Calculated properties

Crystal & Symmetry & Case & Functional & Remark & Result \\
\hline
gaseous Al3(C6H18PSi2)3H6 in the saturated vapor over solid Al3(C6H18PSi2)3H6 (C6H18PSi2 has SMILES C[Si](C)(C)[P-][Si](C)(C)C) & - & molecular crystal, space group P63 & PBE0-D4//rev-vdW-DF2 & the same calculation in rev-vdW-DF2 missed its lab check on differences between like compounds; melting and decomposition are ignored; this method overstates metal-organics' vapor pressures, on average over tenfold & mole fraction at T(P_vap = 1 Torr) 1 \\
InSb (F-43m) with C replacing 6.25% of the Sb atoms (9.0×10²⁰ cm⁻³) & - & periodic impurities in the neutral charge state, lattice vectors from r2SCAN+rVV10 before doping & DFT-r2SCAN & not checked against measurements & mean lattice strain Δa/a on cell relaxation -1.476 %; fractional lattice constant change divided by dopant number density -16.37 Å^3; calculated lattice-strain contribution to the doping-induced band gap change 0.270 eV \\
wurtzite ZnO with aluminum substituted on 4.17% of cation sites and a compensating cation-vacancy concentration of 2.08% of cation sites & - & zero stress, one Zn45Al2O48 special quasirandom structure (SQS) & DFT (LDA) & not checked against measurements & piezoelectrically stiffened longitudinal sound velocity along the c axis 6.49 km/s \\
homogeneous gas reaction in which GaF3 and SnCl4 swap ligands to yield GaClF2 and SnCl3F & - & - & r²SCAN-D4//ωB97X-D3(BJ) & not checked against measurements & ΔH of reaction at 298 K -6.2 kJ/mol \\
a-InGaZnO (In:Ga:Zn = 10:1:1) & - & O atom (neighbours Ga at 1.88 Å (which has 4 O), In at 2.10 Å (6 O), In at 2.25 Å (5 O), Zn at 2.44 Å (5 O); 3.33 Å from the defect) at an O vacancy (charge +2; the missing O was bonded to 3 In and 1 Ga; nearest metals Ga at 2.0 Å, In at 2.3 Å, In at 2.4 Å, In at 2.9 Å and In at 3.5 Å) & DFT-r2SCAN & not checked against measurements; a learned potential made the glass; includes a lasting rearrangement of the glass; without the cell's charged background, about 0.2 eV higher per unit of positive charge; with the core hole its sign may differ & initial-state O 1s core-level shift (CLS) from the mean O binding energy in the defect-free film 0.21 eV; initial-state O 1s core-level shift (CLS) from the same atom's binding energy in the pristine structure -0.46 eV \\
a-InGaZnO (In:Ga:Zn = 1:4:1) & - & O atom (bonded to 2 Ga and 2 Zn; 3.67 Å from the defect) at an O vacancy holding one H (charge +1; as H on metal; the missing O was bonded to 3 Ga and 1 Zn; nearest metals Ga at 1.8 Å, Ga at 2.0 Å, Ga at 2.4 Å, Zn at 2.6 Å and Ga at 3.6 Å) & DFT-r2SCAN & such values missed their lab check; a learned potential made the glass & ¹⁷O quadrupolar coupling constant C_Q -2.20 MHz; quadrupole asymmetry parameter η 0.34 \\
hydroxylated (-111) face of monoclinic-phase ZrO2 bearing 4.5 bridging OH groups per square nanometer & - & C atom (bonded to 2 H, O and C) of intact adsorbed SiMe3(OEt), surface concentration Γ = 0.75 nm⁻² & r²SCAN ΔSCF on r²SCAN+rVV10 geometries & its lab check passed, but had no case like this; a bond of the surface opens & C 1s core ionization energy (relative to the vacuum level of the surface with no adsorbate, calibrated using one experimental peak) 291.82 eV \\
added oxygen atom in amorphous Ta36Si14N50 & - & one structural model, energetically preferred site, distances to Ta: 2.09, 2.23, 2.26, 2.42 Å & DFT-r2SCAN & a most stable site has a host atom moved to another place, and a lower one may have been missed; a learned potential made the glass & partial charge on oxygen from Bader analysis -1.32 e; approximate volume change per added O atom 1.4 Å^3; maximum host-atom displacement (N atom) 2.59 Å \\
glassy GeSe & - & reaction Ge-Ge + HF → Ge-F + H-Ge of one molecule with one Ge-Ge bond, final (product) state at a representative Ge–Ge bond (2.53 Å), attacked Ge environment 2 Se + 2 Ge, leaving Ge environment 2 Se + 2 Ge at 95°, 108° and 139° to the bond & r²SCAN+rVV10 & a learned potential made the glass; other bonds change too & Bader charge on the attacked Ge atom 1.18 e; net atomic charge of the leaving Ge from Bader analysis 0.69 e; Bader charge of the molecule-derived F -0.77 e; Bader charge q(H) of the transferred atom -0.31 e \\
hydroxylated α-Al2O3(0001), with 15.3 bridging OH per nm² & - & reaction O-H* + Ga(NMe2)3 → O-Ga(NMe2)2* + HNMe2 (first ligand exchange), cell area 1.37 nm² & rev-vdW-DF2//r²SCAN+rVV10 & not checked against measurements; other bonds change too & E_rxn (non-interacting reactants to non-interacting products) -0.95 eV; ΔE (separated reactants → adsorbed products, before desorption) -1.59 eV; energy cost of releasing the product molecule from the surface into the gas phase 0.64 eV \\
gaseous SbCl2(OSiMe3) & - & name: dichloro(trimethylsiloxo)antimony & binary-encounter-Bethe (BEB) theory on Hartree-Fock orbitals with an ωB97M-V threshold & not checked against measurements & electron energy E_max at peak ionization cross section 72 eV \\
the aqueous cleavage of the Si-N bond of Si(NH2)2(OH)-N(SiH3)2 (a cluster model of silicon nitride) by HF2⁻ with NH4⁺ & - & 3 further explicit waters, etchant at 1 mol/L, its parts already together, associative path & ωB97M-V/C-PCM//B3LYP-D4 & this method missed its lab check & relative free energy ΔG of the adduct INT3 at 25 °C with the separated reactants as reference -56.9 kJ/mol; Gibbs free energy of the fourth transition state (H transfer) relative to the separated reactants at 25 °C 2.2 kJ/mol; Gibbs free energy change from the separated reactants to the fourth intermediate (an adduct) at 25 °C -7.0 kJ/mol; free energy of the fifth transition state (hydrogen transfer) with respect to the isolated reactants at 25 °C 26.4 kJ/mol; Gibbs free energy at 25 °C of adduct intermediate Int5 referenced to the infinitely separated reactants 2.1 kJ/mol; TS6 Gibbs energy vs. free reactants (Si-N bond rupture, 25 °C) 12.8 kJ/mol \\
the reactant complex of the gas-phase protolysis NiCl2 + H2O2 → Ni(OOH)Cl + HCl & - & triplet & PW6B95-D3(BJ)//ωB97X-D3(BJ) & not checked against measurements & ΔH(298 K) relative to separated reactants -73.5 kJ/mol \\
a-InGaZnO (In:Ga:Zn = 1:3:6) & - & Zn atom (bonded to 4 O; 3.52 Å from the defect) at an O vacancy (charge +2; the missing O was bonded to 2 Ga and 2 Zn; nearest metals Zn at 2.1 Å, Ga at 2.5 Å, Zn at 2.5 Å, Ga at 3.3 Å and Ga at 3.3 Å) & DFT-r2SCAN & such values missed their lab check; a learned potential made the glass; includes a lasting rearrangement of the glass & nuclear quadrupole coupling constant C_Q of ⁶⁷Zn 18.8 MHz; quadrupole asymmetry parameter η 0.64 \\
GaN(10-10) with every top-layer Ga capped by one OH group and every top-layer N capped by one H & - & recoil ejection of NH from the surface, single trajectory, recoil energy 8.318 eV, whole NH group kicked along the outward surface normal, 3 N–Ga bonds to the surface, group's N atom 2.22 Å below the topmost atom, 0.99 nm² cell, 0 K & r²SCAN molecular dynamics & - & net rise of the NH over the first 5.36 fs 0.54 Å; net rise of the NH over the first 11.88 fs 1.06 Å; net rise of the NH over the first 20.65 fs 1.51 Å; net rise of the NH over the first 36.99 fs 2.02 Å; net rise of the NH over the first 55.36 fs 2.51 Å; net rise of the NH over the first 80.17 fs 3.01 Å \\
2H-MoTe2 & P63/mmc, no. 194 & Sr-for-Mo substitution & DD-RSH-CAM & this charge state isn't settled & nearest-neighbour Sr–Te distance, charge state +1 2.99 Å; off-center displacement of Sr (charge state +1) 0.05 Å; nearest-neighbour Sr–Te distance, charge state 0 3.01 Å; off-center displacement of Sr (charge state 0) 0.05 Å; nearest-neighbour Sr–Te distance, charge state -1 3.02 Å; off-center displacement of Sr (charge state -1) 0.05 Å \\
gaseous C2F5CH=CH2 & - & name: 3,3,4,4,4-pentafluoro-1-butene & CCSD(T)//ωB97X-D3(BJ) & - & VIE 11.50 eV; adiabatic ionization energy 11.07 eV \\
SiH2CH3 adsorbed on Si-terminated C54-TiSi2(111) precovered with 10.3 Cl per nm² & - & 1.36 nm² cell & rev-vdW-DF2 & the surface itself rearranges; the layer rearranges into a lower form than its reference; the layer has a lower arrangement that the search missed; may include a further rebuilding of the surface & max. Si-H bond length (adsorbate) 1.65 Å \\
the reaction Si2H6* → SiH3SiH2* + H* on Si-terminated NbSi2(10-12) precovered with 6.5 Br per nm² & - & 1.53 nm² cell & r²SCAN+rVV10//rev-vdW-DF2 & the same calculation in rev-vdW-DF2 missed its lab check on clean surfaces' barriers; the surface itself rearranges; an adsorbed state may be short-lived; the saddle has no imaginary mode on a rigid slab; DFT didn't follow the whole path & activation barrier relative to the adsorbed reactant 0.70 eV \\
clean GaAs(110) surface after uptake of 1.5 H atoms/nm² & - & 1.35 nm² supercell & HSE06//r²SCAN+rVV10 & r2SCAN+rVV10 missed its lab check on level shifts & valence band maximum of the slab's upper half relative to vacuum -5.30 eV; LUMO energy of the top half of the slab with respect to the vacuum level -3.83 eV \\
clean ZrN(100) surface after uptake of 1.2 H atoms/nm² & - & 0.84 nm² supercell & r²SCAN+rVV10 & - & vacuum level relative to the Fermi level 3.07 eV; work function change relative to the unmodified surface 0.79 eV \\
gaseous SF4 & - & name: sulfur tetrafluoride & G0W0@ωB97X-D3(BJ)//ωB97X-D3(BJ) & - & electron binding energy of occupied level 1, numbered downward from the highest with degenerate levels taken together 12.8 eV; electron binding energy of occupied level 2, numbered downward from the highest with degenerate levels taken together 15.3 eV; electron binding energy of occupied level 3, numbered downward from the highest with degenerate levels taken together 15.9 eV; electron binding energy of occupied level 4, numbered downward from the highest with degenerate levels taken together 17.5 eV; electron binding energy of occupied level 5, numbered downward from the highest with degenerate levels taken together 17.8 eV; electron binding energy of occupied level 6, numbered downward from the highest with degenerate levels taken together 18.7 eV \\
zincite (ZnO) & - & Si-for-Zn substitution next to the Zn vacancy, charge 0, C1 symmetry, local vibrational mode: the 3rd highest of 5 found about its light atoms & RPBE at r²SCAN's lattice & its lab check passed, but had no case like this; further local modes may be missing & harmonic frequency 797 cm⁻¹ \\
ferroelectric orthorhombic HfO2 & - & native O interstitial, total spin moment of 0 μB in the +2 charge state and 1 μB in the +1 charge state, with a metastable structure in the +2 charge state & HISS & a lower electronic state was found; one charge is never the lowest (negative U); one vibration describes it poorly; such values missed their lab check & HR factor, q = +2, starting at the q = +1 geometry 35; effective phonon energy at charge +2, +2/+1 configuration coordinate 61 meV; HR factor, q = +1, starting at the q = +2 geometry 170; effective phonon energy at charge +1, +2/+1 configuration coordinate 28 meV \\
the reaction SiHCl3* → SiHCl2* + Cl* on Ru/Si-terminated CsCl-type RuSi(110) precovered with 12.3 O per nm² & - & 0.97 nm² cell & rev-vdW-DF2 & this method missed its lab check on clean surfaces' barriers; the layer has a lower arrangement that the search missed; the barrier may be too high, as the path starts above the reactants' lowest state; the surface itself rearranges; counts from the reactant's rearranged layer; the top may be too high, as its layer is in a higher form than the reactant's; the search may have missed a lower arrangement of the layer; may include a further rebuilding of the surface; the clean surface's value is doubtful; it binds differently on the clean surface & ΔEa,app (covered − clean), with gas-phase reference states 2.37 eV \\
gas-phase reaction VF3 → VF2 + F & - & - & a collision-limit estimate on CCSD(T)//PBE0-D3(BJ) & not checked against measurements; the program warned about an electronic state & upper bound on log10(k∞/s⁻¹) at 200 °C -39.3; upper bound on log10(k∞/s⁻¹) at 300 °C -29.7; upper bound on log10(k∞/s⁻¹) at 400 °C -22.9 \\
fluorinated In2O3(111) surface of the bixbyite phase at a F coverage of 3.4 nm⁻² & - & ligand transfer F* + HCOOH → HCOO* + HF, which hands HCOO to a top In atom (originally bonded to 3 O and 3 F), 1.78 nm² supercell & HSE06-D3(BJ)//r²SCAN+rVV10 & not checked against measurements; the ligand ends on another atom & energy of the separated products relative to the separated reactants -0.65 eV \\
polar orthorhombic Hf0.5Zr0.5O2 (space group Pca2_1) with 6.25% of the cations replaced by Y and 3.12% by W & - & zero stress, one Zr15Hf14Y2WO64 special quasirandom structure (SQS) & DFT-r2SCAN & not checked against measurements & average ion-clamped dielectric constant ε∞ 4.89 \\
a-In-Zn-O (cation ratio In:Zn = 2:1) & - & O atom (neighbours Zn at 1.97 Å (which has 4 O), In at 2.02 Å (5 O), Zn at 2.04 Å (5 O); 3.74 Å from the defect) at an O vacancy (charge 0; the missing O was bonded to 1 In and 3 Zn; nearest metals Zn at 1.9 Å, In at 2.2 Å, Zn at 2.3 Å, Zn at 2.3 Å and In at 3.3 Å) & DFT-r2SCAN & not checked against measurements; a learned potential made the glass; includes a lasting rearrangement of the glass; with the core hole its sign may differ & initial-state O 1s core-level shift (CLS) from the mean O binding energy in the defect-free film -0.04 eV; initial-state O 1s core-level shift (CLS) from the same atom's binding energy in the pristine structure 0.36 eV \\
alpha-cristobalite SiO2 (101) surface carrying 4.9 × 10¹⁴ single silanols/cm² & - & band of the O-H stretch of weakly hydrogen-bonded OH bonded to Si (2 modes per cell) at the reacting site after the step O-SiMe3* + ZrCl4 → O-ZrCl3* + SiMe3Cl (earlier: SiMe3(NMe2) binds at O-H and loses NMe2 as HNMe2), 1.6 nm² surface cell & DFT-PBEsol & such values missed their lab check in r2SCAN+rVV10; the product may have lower forms & harmonic vibrational frequency (intensity-weighted average) 3597 cm⁻¹ \\
CuAl2 & I4/mcm, no. 140 & free-standing (101) slab, 0.75 nm thick,, 12 atomic planes, both sides ending in Al 0.34 Å above the adjacent Cu plane as cut, ordered O overlayer adsorbed on the upper side at 4.3 atoms nm⁻², current in the [010] direction at 300 K & RPBE on rescaled r²SCAN geometries & not checked against measurements & ballistic conductance per unit width G/W 4.42 G₀/nm; ballistic conductance per unit cross-sectional area 0.448 ×10¹⁵ S/m²; Sharvin conductance per unit area relative to the bulk value 0.475; electrical conductivity normalized to the bulk value for the same constant relaxation time 0.273; fraction of the adsorbate-free film's ballistic conductance along the same lattice direction 0.675 \\
missing O atom with S added, near the boundary of amorphous HfO2 on amorphous InGaZn4O7 & - & depth in a-HfO2 = 0.2 Å, relative to interface 1 & HISS & one site in one model; the defect moves or rebonds away from this site; a lower structure may be missing; the passivant doesn't stay bonded at the defect; includes a wider rearrangement of the stack; an unsure charge correction; its depth differs with its charge; not checked against measurements & binding energy with respect to atomic S (positive = exothermic binding) at EF = EV of amorphous InGaZn4O7 12.19 eV; energy required to remove the S atom to a free atom, with the Fermi level at midgap of amorphous InGaZn4O7 5.40 eV \\